Simulation summary

formula & space group & case & functional & remark & overall reaction energy per atom removed [eV] \\
\hline
SnF$_{4}$ bulk & I4/mmm & etch reaction SnF4(s) + PEt3(g) → SnF4(PEt3)(g) & HSE06-D3(BJ)//r2SCAN+rVV10 & only r2SCAN+rVV10 has a lab check's verdict & 0.12 \\
CaF2(111) & - & reaction Ca* + 2 F* + 2 SiBr4(g) → Ca vacancy + CaBr2(g) + 2 SiFBr3(g) at a top Ca atom (originally bonded to 7 F), 1.52 nm² cell & HSE06-D3(BJ)//r2SCAN+rVV10 & r2SCAN+rVV10 missed its lab check on which materials etch & 4.82 \\
ScF$_{3}$(100) (6-fold coordinated site) & - & reaction Sc* + 3 F* + 2 Ga(NMe2)3(g) → Sc vacancy + ScF(NMe2)2(g) + 2 GaF(NMe2)2(g) at a top Sc atom (originally bonded to 6 F), 1.62 nm² surface cell & RPBE//r2SCAN+rVV10 & r2SCAN+rVV10 missed its lab check on which materials etch; includes a rearrangement of the surface; the vacancy's form may be peculiar to r2SCAN+rVV10 & 5.03 \\
NiF$_{2}$ bulk & P42/mnm & etch reaction NiF2(s) + 2 H2(g) → NiH2(g) + 2 HF(g) & HSE06-D3(BJ)//r2SCAN+rVV10 & only r2SCAN+rVV10 has a lab check's verdict; another spin state is close in energy & 4.90 \\
fluorinated (110) face of rutile-phase SnO$_{2}$ carrying 9.3 fluorine atoms per square nanometer & - & reaction Sn* + 4 F* + THF(g) → Sn vacancy + SnF4(THF)(g) at a top Sn atom (originally bonded to 5 O and 1 F), 1.29 nm² surface cell & RPBE//r2SCAN+rVV10 & not checked against measurements; sensitive to the slab's thickness & 2.14 \\
La$_{2}$O$_{3}$ bulk & P-3m1 & etch reaction 1/2 La2O3(s) + 3 CH3COOH(g) → La(CH3COO)3(g) + 1.5 H2O(g) & RPBE//r2SCAN+rVV10 & only r2SCAN+rVV10 has a lab check's verdict & -0.69 \\
amorphous ZrF4 & - & reaction Zr* + 4 F* + HNMe2(g) → Zr vacancy + ZrF3(NMe2)(g) + HF(g) at a top Zr atom (originally bonded to 6 F), 1.39 nm² cell & ωB97M-V//r2SCAN+rVV10 & r2SCAN+rVV10 missed its lab check on which materials etch; one site of one small amorphous model & 4.12 \\
F-terminated bixbyite Y$_{2}$O$_{3}$(111) (3.1 F nm⁻²) & - & reaction Y* + 3 F* + 3 Ga(NMe2)3(g) → Y vacancy + Y(NMe2)3(g) + 3 GaF(NMe2)2(g) at a top Y atom (originally bonded to 3 O and 3 F), 1.94 nm² surface cell & rev-vdW-DF2//r2SCAN+rVV10 & r2SCAN+rVV10 missed its lab check on which materials etch & 10.03 \\
YF$_{3}$ (010) surface & - & reaction Y* + 3 F* + 2 HI(g) → Y vacancy + YFI2(g) + 2 HF(g) at a top Y atom (originally bonded to 8 F), 1.66 nm² surface cell & rev-vdW-DF2//r2SCAN+rVV10 & r2SCAN+rVV10 missed its lab check on which materials etch & 5.91 \\
β-PbF2(111) & - & reaction Pb* + 2 F* + 2 Al(CH3)3(g) → Pb vacancy + Pb(CH3)2(g) + 2 AlF(CH3)2(g) at a top Pb atom (originally bonded to 7 F), 1.35 nm² cell & ωB97M-V//r2SCAN+rVV10 & r2SCAN+rVV10 missed its lab check on which materials etch; may include a rearrangement of the surface; the vacancy's form may be peculiar to r2SCAN+rVV10 & 1.58 \\
ZrF$_{4}$ bulk & C2/c & etch reaction ZrF4(s) + 4 HNMe2(g) → Zr(NMe2)4(g) + 4 HF(g) & ωB97M-V//r2SCAN+rVV10 & only r2SCAN+rVV10 has a lab check's verdict & 7.55 \\
GaF$_{3}$ bulk & R-3c & etch reaction GaF3(s) + NH3(g) → GaF2(NH2)(g) + HF(g) & rev-vdW-DF2//r2SCAN+rVV10 & only r2SCAN+rVV10 has a lab check's verdict & 2.44 \\
6-coordinate surface site on α-AlF$_{3}$(01$\bar{1}$2) & - & reaction Al* + 3 F* + 2 Hacnac(g) → Al vacancy + AlF(acnac)2(g) + 2 HF(g) (acnac = 4-iminopent-2-en-2-olate) at a top Al atom (originally bonded to 6 F), 1.92 nm² surface cell & RPBE//r2SCAN+rVV10 & r2SCAN+rVV10 missed its lab check on which materials etch & 3.02 \\
CuCl$_{2}$ (001) surface & - & reaction Cu* + 2 Cl* + 2 NH3(g) → Cu vacancy + Cu(NH2)2(g) + 2 HCl(g) at a top Cu atom (originally bonded to 4 Cl), 1.67 nm² surface cell & HSE06-D3(BJ)//r2SCAN+rVV10 & r2SCAN+rVV10 missed its lab check on which materials etch; a lower magnetic state may exist; its electronic state is in doubt & 5.32 \\
m-ZrO$_{2}$($\bar{1}$11) fluorinated to 18.0 F per nm² & - & reaction Zr* + 4 F* + iPrOH(g) → Zr vacancy + ZrF3(OiPr)(g) + HF(g) at a top Zr atom (originally bonded to 6 F; already out on the surface, 6.4 Å from its lattice site), rebuilt surface geometry, in-plane cell area 1.33 nm² & ωB97M-V//r2SCAN+rVV10 & r2SCAN+rVV10 missed its lab check on which materials etch; the surface has many rebuilt forms, and lower ones may exist; the surface is metastable, as it has a lower form & 2.86 \\
CoF$_{2}$ bulk & P42/mnm & etch reaction CoF2(s) + Hhfac(g) → CoF(hfac)(g) + HF(g) & rev-vdW-DF2//r2SCAN+rVV10 & only r2SCAN+rVV10 has a lab check's verdict & 1.60 \\
Ga$_{2}$O$_{3}$ bulk & C2/m & etch reaction 1/2 Ga2O3(s) + 3 CH3SH(g) → Ga(SCH3)3(g) + 1.5 H2O(g) & rev-vdW-DF2//r2SCAN+rVV10 & only r2SCAN+rVV10 has a lab check's verdict & 0.40 \\
bulk PdCl2 & Pnnm & etch reaction PdCl2(s) + H2O(g) → PdCl(OH)(g) + HCl(g) & HSE06-D3(BJ)//r2SCAN+rVV10 & only r2SCAN+rVV10 has a lab check's verdict; another spin state is close in energy & 3.89 \\
(101) facet of anatase TiO$_{2}$, fluorinated with 10.3 F per nm² & - & reaction Ti* + 4 F* + 2 Ga(NMe2)3(g) → Ti vacancy + TiF2(NMe2)2(g) + 2 GaF(NMe2)2(g) at a top Ti atom (originally bonded to 4 O and 2 F), 1.16 nm² surface cell & ωB97M-V//r2SCAN+rVV10 & r2SCAN+rVV10 missed its lab check on which materials etch & 3.97 \\
CrF$_{3}$(01$\bar{1}$2) (5-fold-coordinated site) & - & reaction Cr* + 3 F* + 3 Al(CH3)3(g) → Cr vacancy + Cr(CH3)3(g) + 3 AlF(CH3)2(g) at a top Cr atom (originally bonded to 5 F), 1.27 nm² surface cell & HSE06-D3(BJ)//r2SCAN+rVV10 & r2SCAN+rVV10 missed its lab check on which materials etch; includes a rearrangement of the surface & 4.55 \\
SrF$_{2}$ bulk & Fm-3m & etch reaction SrF2(s) + 2 CF3COOH(g) → Sr(CF3COO)2(g) + 2 HF(g) & ωB97M-V//r2SCAN+rVV10 & only r2SCAN+rVV10 has a lab check's verdict & 3.46 \\
CdF$_{2}$ (111) surface & - & reaction Cd* + 2 F* + HCOOH(g) → Cd vacancy + CdF(HCOO)(g) + HF(g) at a top Cd atom (originally bonded to 7 F), 1.50 nm² surface cell & rev-vdW-DF2//r2SCAN+rVV10 & r2SCAN+rVV10 missed its lab check on which materials etch & 3.50 \\
HfOF$_{2}$ in amorphous form & - & reaction Hf* + 4 F* + 2 SiI4(g) → Hf vacancy + HfF2I2(g) + 2 SiFI3(g) at a top Hf atom (originally bonded to 6 F), 1.39 nm² surface cell & HSE06-D3(BJ)//r2SCAN+rVV10 & r2SCAN+rVV10 missed its lab check on which materials etch; one site of one small amorphous model & 2.24 \\
LaF$_{3}$ (0001) surface & - & reaction La* + 3 F* + CF3COOH(g) → La vacancy + LaF2(CF3COO)(g) + HF(g) at a top La atom (originally bonded to 9 F), 1.33 nm² surface cell & rev-vdW-DF2//r2SCAN+rVV10 & r2SCAN+rVV10 missed its lab check on which materials etch & 5.12 \\
LiF bulk & Fm-3m & etch reaction LiF(s) + NH3(g) → Li(NH2)(g) + HF(g) & RPBE//r2SCAN+rVV10 & only r2SCAN+rVV10 has a lab check's verdict & 3.96 \\
InF$_{3}$ bulk & R-3c & etch reaction InF3(s) + Htfac(g) → InF2(tfac)(g) + HF(g) (tfac = trifluoroacetylacetonate) & rev-vdW-DF2//r2SCAN+rVV10 & only r2SCAN+rVV10 has a lab check's verdict & 2.26 \\
BaF$_{2}$ (111) surface & - & reaction Ba* + 2 F* + 2 H2(g) → Ba vacancy + BaH2(g) + 2 HF(g) at a top Ba atom (originally bonded to 7 F), 1.48 nm² surface cell & ωB97M-V//r2SCAN+rVV10 & r2SCAN+rVV10 missed its lab check on which materials etch & 10.84 \\
CuI (110) surface & - & reaction Cu* + I* + 2 pyridine(g) → Cu vacancy + CuI(py)2(g) (py = pyridine) at a top Cu atom (originally bonded to 3 I), 1.52 nm² surface cell & HSE06-D3(BJ)//r2SCAN+rVV10 & not checked against measurements; includes a rearrangement of the surface; the vacancy's form may be peculiar to r2SCAN+rVV10 & 2.12 \\
LaCl$_{3}$ bulk & P63/m & etch reaction LaCl3(s) + SMe2(g) → LaCl3(SMe2)(g) & RPBE//r2SCAN+rVV10 & only r2SCAN+rVV10 has a lab check's verdict & 0.81 \\
MgO bulk & Fm-3m & etch reaction MgO(s) + 2 HCl(g) + 2 N2H4(g) → MgCl2(N2H4)2(g) + H2O(g) & HSE06-D3(BJ)//r2SCAN+rVV10 & only r2SCAN+rVV10 has a lab check's verdict & -1.02 \\
bulk Ni & Fm-3m & etch reaction Ni(s) + 4 CO(g) → Ni(CO)4(g) & r2SCAN+rVV10 & not checked against measurements & -2.97 \\
bare CuO(111) & - & reaction Cu* + 2 HCl(g) + NH3(g) → Cu vacancy holding 2 H + CuCl2(NH3)(g) at a top Cu atom (originally bonded to 3 O), 1.39 nm² cell & rev-vdW-DF2//r2SCAN+rVV10 & not checked against measurements; another spin state is close in energy; its electronic state is in doubt; r2SCAN+rVV10 distorts this crystal's cell & -1.32 \\